DFT results

According to DFT (r2SCAN), Zr_Pt in cubic platinum dialuminide (No. 225) (remark: not checked against measurements) has a heat of solution of zirconium (references: bulk Zr and bulk Pt) of 4.54 eV.
At the r2SCAN with half a core hole level, an O atom (neighbours In at 2.06 Å (which has 5 O), In at 2.12 Å (6 O), In at 2.15 Å (6 O); 3.86 Å from the defect) at an O vacancy (charge +2; the missing O was bonded to 4 In; nearest metals In at 2.1 Å, In at 2.1 Å, In at 2.6 Å, In at 3.0 Å and In at 3.5 Å) in In2O3 (amorphous) (remark: such values missed their lab check; a learned potential made the glass) shows an E_onset(with defect) − E_onset(without defect) for the same atom's O K-edge absorption of -0.17 eV and an E_centroid(with defect) − E_centroid(without defect) for the same atom's O K-edge absorption of 0.31 eV.
According to HSE06 (relaxed in HSE06), H_i in a-In-Sn-O (In:Sn = 9:1) (153-atom sample no. 6, Fermi level at the conduction band minimum, against ½H2) (remark: a learned potential made the glass; the activation energy is too high, to judge by measurements on In-Ga-Zn oxides) has an E_form,min + E_mig (long-range), charge +1 of -0.36 eV.
According to DFT-PBEsol, vacancy-assisted diffusion of substitutional Al on Ag sites in fcc silver (path: the lowest for long-range travel) (remark: a rival form or path lies close; this method missed its lab check) has an Em(ΔV/V0 = -1.5%, hydrostatic strain) of 0.623 eV, an Em(ΔV/V0 = +1.5%, hydrostatic strain) of 0.572 eV, a migration energy at -2% biaxial strain in the (111) plane for the most favorable orientation of 0.595 eV, a migration energy at +2% biaxial strain in the (111) plane for the most favorable orientation of 0.532 eV, a migration energy at -1% strain under uniaxial stress along [100], most favorable orientation of 0.580 eV and a migration energy at +1% strain under uniaxial stress along [100], most favorable orientation of 0.549 eV.
At the r2SCAN+rVV10 level, a free-standing (101) film of 6 cation layers cut from tetragonal (P42/nmc) Hf0.5Zr0.5O2 (indexed on a 3.6 × 3.6 × 5.2 Å cell, Hf and Zr in alternate planes, bare, doped with 1 Ca for Hf and 1 O vacancy per 45 Å² cell, dopants in the second cation layer) (remark: not checked against measurements; the doped film is only metastable) shows a mean doping-induced bond-vector change in cation layer 1 from the dopant-side face of 0.52 Å, a mean doping-induced bond-vector change in cation layer 2 from the dopant-side face of 0.35 Å, a mean doping-induced bond-vector change in cation layer 3 from the dopant-side face of 0.13 Å, a mean doping-induced bond-vector change in cation layer 4 from the dopant-side face of 0.05 Å, a mean doping-induced bond-vector change in cation layer 5 from the dopant-side face of 0.02 Å and a mean doping-induced bond-vector change in cation layer 6 from the dopant-side face of 0.01 Å.
According to DFT (r2SCAN), RuSi (Pm-3m) (under a constant hydrostatic pressure of 4 GPa, in tension along [100], other stresses relaxed, stress and strain counted from the hydrostatic state) (remark: past the first instability in r2SCAN) has a minimum phonon frequency over q-points commensurate with a small supercell at a tensile strain of 8.8% (excluding acoustic modes at Γ, imaginary given as negative) of -0.47 THz and a minimum phonon frequency over q-points commensurate with a small supercell at a tensile strain of 10% (excluding acoustic modes at Γ, imaginary given as negative) of -2.37 THz.
According to r2SCAN+rVV10//rev-vdW-DF2, Al(C2H5)Cl2 adsorbed on Al-terminated D023-ZrAl3(110) (remark: the same calculation in rev-vdW-DF2 missed its lab check) has an adsorption energy (negative values indicate binding) of -2.11 eV and a ΔE_form (ref. Al(s), CH4(g), HCl(g), H2(g)) of -2.78 eV.
According to hybrid DFT (HSE06), the Mg_Ga-V_P associate in zinc-blende gallium phosphide (No. 216) (charge -3, spin 1/2, about Cs symmetry, nucleus: P with 4 Ga at 2.35 to 2.51 Å, 2.51 Å from the atom with the most spin, mean of 2 alike) has a Voronoi atomic spin population ρ of 0.081 electrons, a PAW-sphere s spin population of the atom of 0.012 electrons, a p-orbital spin population in the atom's PAW sphere of 0.035 electrons and a d-projected spin magnetization within the atom's PAW sphere of 0.003 electrons.
At the hybrid DFT (HSE06) level, K_Mg in orthorhombic MgZnO2 (No. 26) (an ordered alloy) (remark: the host's gap may be too narrow; not checked against measurements) shows a (+/0) donor level above the valence band of 0.47 eV, a donor ionization energy (+/0) of 3.40 eV, an acceptor ionization energy (0/-) of 0.92 eV and a (0/-) acceptor level below the conduction band of 2.94 eV.
According to HSE06//r2SCAN+rVV10, Ge(111) terminated with 1 ML H (one per top Ge atom) and loaded with 4.8 HCl/nm² (1.25 nm² cell) (remark: a rebuilt layer, which a real surface needn't reach; r2SCAN+rVV10 missed its lab check on level shifts) has a vacuum level offset between the modified and unmodified surfaces (modified minus unmodified), referenced to the bulk-like region of the slab of 0.81 eV.
According to DFT-PBEsol, randomly placed I atoms on Rh sites in Rh (Fm-3m) (2.9 per 100 lattice sites) has a crystallographic density Dx of 12.6 g cm⁻³ and a volume change relative to the perfect crystal with the same number of lattice sites (uncertainty at least 0.5 percentage points) of 1.7 %.
According to r2SCAN with semicore states, a Zn atom (bonded to 4 O at 1.95 to 2.00 Å) in non-crystalline In-Zn oxide of metal composition In:Zn = 1:2 (defect-free, quenched sample 3) (remark: such values missed their lab check; a learned potential made the glass) has a C_Q (e²qQ/h) of ⁶⁷Zn of -20.0 MHz.
According to DFT (r2SCAN), the Cl_O-Ge_Al associate in corundum (alumina) (charge -2) (remark: such values missed their lab check, which had only other elements) has an initial-state Al 2p BE shift vs. pristine bulk (one atom, 2.4 Å from defect center) of -0.66 eV, an initial-state Al 2p BE shift vs. pristine bulk (one atom, 2.6 Å from defect center) of -0.95 eV, an initial-state Al 2p BE shift vs. pristine bulk (one atom, 3.2 Å from defect center) of -0.52 eV and an initial-state Al 2p BE shift vs. pristine bulk (one atom, 3.6 Å from defect center) of -1.01 eV.
At the RPBE//rev-vdW-DF2 level, Pt(CH3)2(CO)2 adsorbed on Si-terminated PtSi(011) (axes b < a < c) precovered with 3.8 N(CH3)2 per nm² (1.58 nm² cell) (remark: the same calculation in rev-vdW-DF2 missed its lab check on clean surfaces; it may split as it lands) shows a change in E_ads with respect to the pristine surface (positive = less strongly bound) of 1.66 eV.
According to DD-PBE0 on HSE06 geometries, Al on Y's site next to Ge on Y's site in cubic Y2O3 (Ia-3) (charge 0, spin 1/2, on the Y site with 6 O at a mean 2.28 Å and the Y site with 6 O at a mean 2.28 Å, about C1 symmetry, nucleus: O with 1 Ge at 1.86 Å and 3 Y at 2.36 to 2.47 Å, 1.86 Å from the atom with the most spin) (remark: this charge is never the stable one) has a ¹⁷O Fermi contact term of -34.6 MHz, an anisotropic part b of the ¹⁷O hyperfine interaction (A∥ = a_iso + 2b) of -10.3 MHz, a ¹⁷O quadrupole coupling constant of -4.93 MHz and a Voronoi atomic spin population ρ of 0.062 electrons.
According to rev-vdW-DF2, SiH3/Si-terminated CoSi2(111) with an Co precoverage of 5.4 nm⁻² (1.12 nm² cell) (remark: this method missed its lab check on clean surfaces) has an E_form using SiH4 gas and H2 gas as references of -2.43 eV and a change in E_ads with respect to the pristine surface (positive = less strongly bound) of -1.55 eV.
At the PBEsol ΔSCF on r2SCAN+rVV10 geometries level, a surface O atom (bonded to Ga and In, and to Zn of the adsorbate; 0.4 Å below the adsorbate-free surface's top heavy atom; one of 2 alike) beside the adsorbed product of the step O-H* + O-ZnEt* → (O)2Zn* + C2H6 (earlier: ZnEt2 binds at O-H and loses Et as C2H6) on OH-terminated amorphous InGaZnO4 (6.9 OH nm⁻²) (coverage 0.86 per nm²) (remark: its lab check passed, but had no case like this; one small patch, and a learned potential made the glass; the surface is metastable, as it has a lower form; the product may have lower forms) shows an O 1s core ionization energy (relative to the vacuum level of the surface with no adsorbate, calibrated using one experimental peak) of 535.10 eV and a binding energy offset of the oxygen 1s photoemission peak from the substrate's own peak of 0.46 eV.
At the LAK on r2SCAN geometries level, an O atom (bonded to 1 In and 2 Ga; 3.41 Å from the defect) at interstitial H (charge -1; as a hydroxyl; nearest metals Ga at 2.4 Å, Ga at 2.7 Å, Ga at 2.7 Å, In at 2.7 Å and In at 2.8 Å) in amorphous In-Ga-Zn-O (In:Ga:Zn = 1:3:2) (remark: such values missed their lab check; a learned potential made the glass; metals trap two of the electrons, and in HSE06 such forms are almost never as stable as charge +1) shows a ¹⁷O quadrupolar coupling constant C_Q of 4.30 MHz.
According to rev-vdW-DF2, the reaction Ir(C2H4)2(Cp)* → Ir(C2H4)(Cp)* + C2H4* on Ir(111) precovered with 7.4 O per nm² (1.61 nm² cell) (remark: this method missed its lab check on clean surfaces' barriers; the barrier may be far too high, as the path may not begin at the reactant's lowest pose; DFT didn't follow the whole path) has an ETS − EIS, with the adsorbed reactant as initial state of 1.28 eV.
At the r2SCAN on r2SCAN+rVV10 geometries level, reacted BCl3 (split into BCl2 (on C and Si) and Cl (on Si)) on bare 4H-SiC(11-20) (coverage 0.93 per nm²) (remark: other products may be lower) shows a change in vacuum level on adsorption (after minus before) of -0.27 eV.
According to HSE06 ΔSCF on r2SCAN geometries, a metal with a share of the trapped electrons at interstitial H (charge -1; with two electrons trapped on metals) in amorphous In-Ga-Zn-O (In:Ga:Zn = 1:1:2) (remark: not checked against measurements; a learned potential made the glass; some sites may ionize in a larger cell; some sites aren't minima in HSE06; most sites include a lasting rearrangement of the glass; most sites are probably less stable than at charge +1) has a 1σ spread of the Ga 2p core-level binding-energy shift over 8 sites where that atom is Ga of 0.12 eV.
According to ωB97X-D3(BJ), the complex of ZrHCl3 with GeH3Cl formed when ZrCl4 and GeH4 exchange ligands in the gas phase (singlet) has a r(Ge–Cl) for the bond made in the reaction of 2.21 Å and a MBO of the Ge–Cl bond that forms in the reaction of 0.82.
According to PBE0-D3(BJ) on r2SCAN+rVV10 geometries, the reaction Al-O + HF → Al-F + H-O of one molecule with one Al-O bond in amorphous phase of LaAlO3 (at one 1.79 Å bond picked as typical, with the attacked Al bonded to 4 O, and the leaving O to 2 Al and 1 La at angles of 93° and 126° to the bond) (remark: a learned potential made the glass) has a calculated supercell bandgap at the Γ point prior to insertion of the molecule of 6.00 eV.
At the DFT (r2SCAN) level, interstitial vanadium diffusion in zinc-blende SiGe (an ordered alloy, path: the lowest for long-range travel, charge 0) (remark: a change of spin could lower the barrier; not checked against measurements) shows an Em(ΔV/V0 = -1.5%, hydrostatic strain) of 1.426 eV, an Em(ΔV/V0 = +1.5%, hydrostatic strain) of 1.231 eV, a migration energy at -2% biaxial strain in the (001) plane for the most favorable orientation of 1.465 eV, a migration energy at +2% biaxial strain in the (001) plane for the most favorable orientation of 1.135 eV, a migration energy at -1% strain under uniaxial stress along [110], most favorable orientation of 1.337 eV and a migration energy at +1% strain under uniaxial stress along [110], most favorable orientation of 1.274 eV.
At the DFT (r2SCAN) level, dissolved Ni in Al (Fm-3m) (remark: this method missed its lab check on differences between solutes) shows an equilibrium activation energy for diffusion by the vacancy mechanism, relative to its most stable site of 1.75 eV.
At the rev-vdW-DF2 level, the reaction Ru(EtCp)2* → Ru(cyclo[C(CHCH3)CHCHCHCH])(EtCp)* + H* on Al-terminated RuAl(100) precovered with 2.5 CH3 per nm² (1.61 nm² cell) shows a transition-state C–H bond length for the bond being broken of 1.58 Å, a ν‡ (magnitude of the imaginary frequency, fixed slab) of 1276 1/cm, a net Bader charge of the adsorbate at the transition state of -0.63 e and a zero-point energy contribution to the forward activation barrier of -0.18 eV.
According to HSE06 ΔSCF on r2SCAN geometries, the Mg_Ga-Si_Ga associate in hexagonal gallium nitride (charge 0, atom: Mg with 4 N at 2.02 to 2.09 Å, part of the defect) (remark: such values missed their lab check, which had only other elements; the frozen core may make Mg's shifts 10 to 20% too large) has a Mg 2p core-level binding energy shift relative to substitutional Mg on the Ga site in charge state -1 of 0.60 eV.
At the r2SCAN+rVV10 level, rock salt AlN with Sr on 4.17% of the cation sites and Ti on 4.17% of the cation sites (stress-free, one quasi-random Al44Sr2Ti2N48 cell) (remark: the same calculation in HSE06 missed its lab check) shows a calculated bandgap energy (counting any defect levels) of 1.83 eV.
At the optB86b-vdW on r2SCAN geometries level, Mo migration by the vacancy mechanism in Ni3Si (Pm-3m) (on Ni's site, paired with a vacancy of Ni, rich limits set by the pure elements or spontaneous vacancies, ignoring other compounds) (remark: the same calculation in r2SCAN missed its lab check; an upper bound; diffusion in real samples may be far faster) shows a Q with thermal equilibrium vacancies (Ni-rich limit) of 2.27 eV and a Q with thermal equilibrium vacancies (Si-rich limit) of 1.67 eV.
According to r2SCAN-D4//ωB97X-D3(BJ) (ωB97X-V for some structures), the gas-phase reaction Ru(cymene) + C6H5OH → RuH(OC6H5)(cymene) (second reactant: a molecular model of a phenolic hydroxyl; surface modeled: an oxidised carbon mask, or a resist; cymene: p-cymene) (remark: not checked against measurements; another of the model's groups binds in the highest saddle, which may lie too low) has a singlet TS enthalpy relative to isolated reactants (T = 298 K) of -100.4 kJ/mol.
At the r2SCAN+rVV10 level, a 5-atom Zn cluster on monolayer 1T-HfS2 (lowest form found, unreacted with the surface) (remark: this method missed its lab check) shows an energy gain per atom on clustering of isolated adatoms (positive if clustering is favourable) of 0.60 eV, an E_(N−1) + E1 − EN (adsorbed clusters and isolated adatom) of 0.66 eV, a per-atom energy with the bulk metal as zero of 0.90 eV, an energy released per atom on forming the adsorbed cluster from free gas-phase atoms (positive if exothermic) of 0.79 eV and a binding energy relative to separate adsorbed clusters of 3 and 2 atoms (positive if bound) of 0.96 eV.
At the DFT (r2SCAN) level, a suspended (10-11)-oriented film, 0.42 nm in thickness, of hexagonal rhenium (No. 194) (4 atomic layers, both faces Re-terminated and cut 0.35 Å above the next layer) shows a relaxed interlayer distance between layers 1 and 2 from the top of 0.273 Å, a relaxed interlayer distance between layers 2 and 3 from the top of 1.627 Å and a relaxed interlayer distance between layers 3 and 4 from the top of 0.273 Å.